Li2PtO3 (space group C2/m) by DFT-r2SCAN -> shortest interatomic distance d_min 2.026 Å
Al3GaIn5As9 (space group P1), intermediate pair configuration by DFT-PBEsol -> calculated maximum gap around the Fermi energy 0.314 eV, calculated E_LUMO − E_HOMO 0.314 eV
PdNiCu (space group I4mm), (110) surface, 7.5 Å film by DFT-HSE06 -> calculated E_gap 0.00 eV
InSc2S, (11-20) slab, thickness ≈ 9 Å, indices referred to the ordered cell, Se substituted for the outermost S by DFT-r2SCAN -> work function Φ 3.04 eV